First-principles data

Calculations on Ca2Cu2Cr2TeS5 (space group Pm, monoclinic) with DFT-LDA yield a largest spin moment on one atom of 2.752 μB.
With HSE06 hybrid DFT, we obtain for CoAlNO (space group Pmc2_1, orthorhombic) (remark: not the ground state) a largest spin moment on one atom of 2.654 μB.
Measurements on MnS (wurtzite, P63mc) at ambient pressure find an ordered moment of 5 μB (for Mn). With mBEEF, we obtain for γ-MnS (space group P63mc) (at 2 GPa) (remark: not the ground state) a largest spin moment on one atom of 4.511 μB.
With rev-vdW-DF2+SOC, we obtain for VTe2 (space group P6_3mc, hexagonal) (at 2 GPa) (remark: doubtful) a largest spin moment on one atom of 0.645 μB.
With TASK, we obtain for Ba2UMnS6 (space group Fm-3m) a largest spin moment on one atom of 4.198 μB.
Calculations on Ag3MnF7 (space group Cm) with optB88-vdW yield a largest spin moment on one atom of 2.665 μB.
Calculations on Sr2Fe3O5 (space group Cmmm, orthorhombic) (spins ferromagnetic) with HSE06 hybrid DFT yield a largest spin moment on one atom of 3.677 μB.
With TASK, we obtain for K2FeSe2 (space group Ibam, orthorhombic) a largest spin moment on one atom of 3.526 μB.